First-principles data

r2SCAN gives Mg2PAt [I-42d] an effective mass of electrons of 0.17 m_0.
PBEsol gives H4PbNCl3 [R3] an effective mass of electrons of 0.52 m_0.
LDA gives O4 Ra3 S2 Sr3 [P-1] an effective mass of electrons of 0.55 m_0.
rVV10 predicts that O3 Pb4 S1 [Pm] has an effective mass of electrons of 0.49 m_0.
r²SCAN+D3(BJ) predicts that the lanthanum lutetium oxide LaLuO3 [P-6m2] has an effective mass of electrons of 0.53 m_0.
HSE12s+SOC gives the beryllium zinc cadmium telluride BeZnCd4Te6 [Cm] an effective mass of electrons of 0.12 m_0.
MGGAC predicts that As1 Ga2 S3 Sc1 [Cm] has an effective mass of electrons of 0.47 m_0.
r²SCAN+D3(BJ)-ATM gives RbCdSbF6 [P312] an effective mass of electrons of 1.08 m_0.